Computed values

* amorphous form of InGaZnO4, O atom (bonded to 1 Ga and 2 Zn; 3.00 Å from the defect) at interstitial H (charge -1; as H on metal; nearest metals Ga at 1.6 Å, Zn at 2.0 Å, Ga at 2.8 Å, In at 3.0 Å and Ga at 3.3 Å): LAK on r²SCAN geometries (remark: such values missed their lab check; a learned potential made the glass; usually not the lowest form at this charge; includes a lasting rearrangement of the glass) ¹⁷O quadrupolar coupling constant C_Q 4.07 MHz